Calculated properties

1. thermal ALD of RuAl on Al-terminated RuAl(100) from Ru(acac)2(CO)2, then Al(CH3)2Cl, then H2, doses: 10 Pa for 2 s then 100 Pa for 10 s then 100 Pa for 10 s, with 5 s purges, acac: acetylacetonate: a mean-field microkinetic model on optB88-vdW//rev-vdW-DF2 (worse than guessing on published processes) (remark: this model missed its lab check; the precursor already loosens a ligand as it lands; the model has no sink for the precursor's carbon, so any that stays limits growth; saturation is unsure, as dense layers rebuild the surface; no growth of RuAl, with solid Al2O3 favoured; that may be false, as this functional puts deposition too far uphill; not yet steady) net GPC (Al, 400 °C) 0.020 atoms/nm², net GPC (Ru, 400 °C) 0.0089 atoms/nm²
2. thermal ALD of CuAl2 on Al/Cu-terminated θ-CuAl2(101) from Cu(dmap)2, then Al(CH3)3, then H2, doses: 10 Pa for 2 s then 100 Pa for 10 s then 100 Pa for 10 s, with 5 s purges, dmap: 1-dimethylamino-2-propoxide: a mean-field microkinetic model on RPBE//rev-vdW-DF2 (worse than guessing on published processes) (remark: this model missed its lab check; the precursor already loosens a ligand as it lands; the model has no sink for the precursor's carbon, so any that stays limits growth; saturation is unsure, as dense layers rebuild the surface; self-limited growth, off the film's composition, with solid C favoured) net GPC (Al, 100 °C) -0.013 atoms/nm², net GPC (Cu, 100 °C) 0.24 atoms/nm²
3. thermal ALD of CuAl on Al/Cu-terminated η2-CuAl(001) (axes b < c < a) from Cu(P(CH3)3)(acac), then Al(CH3)2Cl, then H2, doses: 10 Pa for 2 s then 100 Pa for 10 s then 100 Pa for 10 s, with 5 s purges, acac: acetylacetonate: a mean-field microkinetic model on RPBE//rev-vdW-DF2 (worse than guessing on published processes) (remark: this model missed its lab check; growth from the precursor alone may be false; the model has no sink for the precursor's carbon, so any that stays limits growth; saturation is unsure, as dense layers rebuild the surface; the cycles deposit an excess of the co-reactant's metal, with solid Al2O3 favoured) net GPC (Al, 300 °C) 1.1 atoms/nm², net GPC (Cu, 300 °C) 0.00 atoms/nm², net GPC (Al, 400 °C) 94 atoms/nm², net GPC (Cu, 400 °C) 0.00 atoms/nm²
4. NiAl grown by thermal ALD on Al-terminated NiAl(100) with the pulse sequence Ni(iPr-amd)2 → Al(CH3)2Cl → H2, doses: 10 Pa for 2 s then 100 Pa for 10 s then 100 Pa for 10 s, with 5 s purges, iPr-amd: N,N'-diisopropylacetamidinate: a mean-field microkinetic model on rev-vdW-DF2 (worse than guessing on published processes) (remark: this model missed its lab check; the model has no sink for the precursor's carbon, so any that stays limits growth; the cycles deposit an excess of the co-reactant's metal, with solid AlN favoured; the co-reactant alone keeps depositing its own metal) net GPC (Al, 400 °C) 20 atoms/nm², net GPC (Ni, 400 °C) 0.00 atoms/nm²